Computed values

Calculations on Pb3C2Ge (space group Cmc2_1, No. 36) (external pressure of 2 GPa) with TPSS yield a density of states within about 0.4 eV of the Fermi level of 0.346 states/eV per atom.
Calculations on VPtS2Se2 (space group P-3m1, No. 164) ((0001) biaxial strain, ε = +1.6%) with PBE+D3(BJ) yield a density of states within about 0.4 eV of the Fermi level of 0.491 states/eV per atom, a spin polarisation near the Fermi level of 70.85 %, a largest spin moment on one atom of 1.349 μB, an energy relative to the unstrained cell of 4.012 meV/atom and a mean in-plane stress, positive in tension of 2.220 GPa.
With LAK, we obtain for WS3 (tungsten trisulphide) (space group P6/mmm, No. 191) a density of states within about 0.4 eV of the Fermi level of 0.473 states/eV per atom.
With BLYP, we obtain for Co2Ni3Si10 (space group I4/mmm) a density of states within about 0.4 eV of the Fermi level of 0.230 states/eV per atom.
With DFT-r2SCAN, we obtain for Ti6VSiC4 (space group P-6m2, No. 187) a density of states within about 0.4 eV of the Fermi level of 0.424 states/eV per atom, a spin polarisation near the Fermi level of 14.26 % and a largest spin moment on one atom of 1.611 μB.
With DFT-PBE, we obtain for Si3Sb4 (space group Fd-3m, No. 227) (remark: doubtful) a density of states within about 0.4 eV of the Fermi level of 0.587 states/eV per atom.
Calculations on Ta3Nb4N7 (space group I4/mmm, No. 139) (I4/mmm-ordered, unlike-pair fraction 57%) with TPSS yield a density of states within about 0.4 eV of the Fermi level of 0.444 states/eV per atom.
Calculations on Nb5P6 (space group P6_3/mcm, No. 193) with DFT (LDA) yield a density of states within about 0.4 eV of the Fermi level of 0.444 states/eV per atom.